Calculated properties

When tetragonal AsBiO4 (I41/a) is calculated with DFT (r2SCAN), the computed band-gap energy is 3.5 eV.